First-principles data

## SrPbSO6 (P312)
PBEsol results
wavenumber of the lowest-lying optical phonon at the Brillouin zone centre (negative if imaginary): 66.27 cm-1
average high-frequency dielectric constant: 4.283
n∞ (orientational average): 2.070

## tetragonal PdNiZr4 (#97)
EAM (force field) results
wavenumber of the lowest-lying optical phonon at the Brillouin zone centre (negative if imaginary): 75.66 cm-1

## cubic SnAuPd (#216)
r²SCAN results
wavenumber of the lowest-lying optical phonon at the Brillouin zone centre (negative if imaginary): 105.1 cm-1

## tetragonal VTiGe (#139)
PET-OMat-S (machine-learned potential) results
wavenumber of the lowest-lying optical phonon at the Brillouin zone centre (negative if imaginary): 121.3 cm-1

## TiCuAl3 (P3m1)
HSE06 results
wavenumber of the lowest-lying optical phonon at the Brillouin zone centre (negative if imaginary): 133.1 cm-1

## orthorhombic Ga2BP3 (#36)
PBEsol results
wavenumber of the lowest-lying optical phonon at the Brillouin zone centre (negative if imaginary): 94.59 cm-1
average high-frequency dielectric constant: 10.98
n∞ (orientational average): 3.313

## rhombohedral W2Nb2C3 (#160)
PET-OMAD-S (machine-learned potential) results
wavenumber of the lowest-lying optical phonon at the Brillouin zone centre (negative if imaginary): 72.32 cm-1

## tetragonal Pd5CdAs (#123)
PBEsol results
wavenumber of the lowest-lying optical phonon at the Brillouin zone centre (negative if imaginary): 90.53 cm-1

## triclinic SiAsS (#2), -1.2% strain applied along the [100] axis
rev-vdW-DF2 results
wavenumber of the lowest-lying optical phonon at the Brillouin zone centre (negative if imaginary): 109.3 cm-1

## rhombohedral AlZn3Mg2 (#166)
PBEsol results
wavenumber of the lowest-lying optical phonon at the Brillouin zone centre (negative if imaginary): 70.83 cm-1
ρph(300 K) in the ab plane: 10.49 μΩ cm
c-axis electron-phonon resistivity at 300 K: 9.846 μΩ cm
electron-phonon coupling constant λ: 0.463
mean free path of electrons at 300 K: 10.30 nm

## cubic RhMo2 (#227)
HSE06 results
wavenumber of the lowest-lying optical phonon at the Brillouin zone centre (negative if imaginary): 67.51 cm-1

## cubic perovskite SrSiO3
PBEsol results
wavenumber of the lowest-lying optical phonon at the Brillouin zone centre (negative if imaginary): 243.5 cm-1

## tetragonal CuMgCa (#107)
HSE06 results
wavenumber of the lowest-lying optical phonon at the Brillouin zone centre (negative if imaginary): 124.5 cm-1

## tetragonal Pt2PdFe (#123), -0.75% strain applied along the [110] axis
N12 results
wavenumber of the lowest-lying optical phonon at the Brillouin zone centre (negative if imaginary): 89.97 cm-1

## tetragonal BaKSF (#129)
r²SCAN results
wavenumber of the lowest-lying optical phonon at the Brillouin zone centre (negative if imaginary): 46.47 cm-1
average high-frequency dielectric constant: 3.397
n∞ (orientational average): 1.843
optical anisotropy Δn (ne − no): -0.063

## Si5C (P3m1)
GFN1-xTB (tight binding) results
wavenumber of the lowest-lying optical phonon at the Brillouin zone centre (negative if imaginary): 95.02 cm-1

## trigonal Mo3TiSi2C6 (#156), -1.5% strain applied along the [0001] axis
PBEsol results
wavenumber of the lowest-lying optical phonon at the Brillouin zone centre (negative if imaginary): 44.98 cm-1

## orthorhombic Ga2VTa (#38), under biaxial strain of +0.8% in the (001) plane
PBEsol results
wavenumber of the lowest-lying optical phonon at the Brillouin zone centre (negative if imaginary): 71.99 cm-1

## Ge3Si4C7 (R3m)
HSE06 results
wavenumber of the lowest-lying optical phonon at the Brillouin zone centre (negative if imaginary): 93.29 cm-1

## monoclinic Zn3MgHg2S6 (#8)
PBEsol results
wavenumber of the lowest-lying optical phonon at the Brillouin zone centre (negative if imaginary): 19.89 cm-1

## rhombohedral HfMnO3 (#148)
r²SCAN results
wavenumber of the lowest-lying optical phonon at the Brillouin zone centre (negative if imaginary): 117.3 cm-1

## rhombohedral GaInPSb (#160)
r²SCAN results
wavenumber of the lowest-lying optical phonon at the Brillouin zone centre (negative if imaginary): 34.83 cm-1

## NaAuSnSe2 (P2/c)
r²SCAN results
wavenumber of the lowest-lying optical phonon at the Brillouin zone centre (negative if imaginary): 25.08 cm-1
average high-frequency dielectric constant: 7.972
n∞ (orientational average): 2.824

## trigonal Lu2SSeH2 (#164)
PBEsol results
wavenumber of the lowest-lying optical phonon at the Brillouin zone centre (negative if imaginary): 94.25 cm-1
average high-frequency dielectric constant: 8.948
n∞ (orientational average): 2.991
optical anisotropy Δn (ne − no): -0.084